First-principles data

1. Hf on In's site near the interface of amorphous HfO2 on amorphous In2O3, 3.0 Å into the amorphous In2O3 from interface 1, at a site bonded to 6 O: HSE06 hybrid DFT (remark: one site in one model; this method missed its lab check) isotropic hyperfine coupling constant A_iso of the 17O nucleus with the most spin density, charge state +2 -47.7 MHz
2. F_i point defect near the interface of a-HfO₂ on a-In₃GaZn₂O₈, 0.6 Å from interface 2 in a-HfO₂, bonded to 1 Hf for q = +1 and to 2 Hf for q = -1: HSE06 hybrid DFT (remark: one site in one model; this method missed its lab check) isotropic hyperfine coupling constant A_iso of the 17O nucleus with the most spin density, charge state 0 -46.1 MHz